formula  space group  case  theory  remark  formation energy E_f [eV]
WMoS₄  P6̄m2  neutral copper at an interstitial site, supercell size: 24 atoms, reference: pure elements  MACE-MPA-0 (machine-learned potential)  doubtful: it includes the strain energy of another functional's geometry  0.92
HfTi₂  P3̄m1  neutral titanium-on-hafnium antisite defect, supercell size: 24 atoms, chemical potential limit: Ti-rich  SevenNet-0 (machine-learned potential)  -  0.11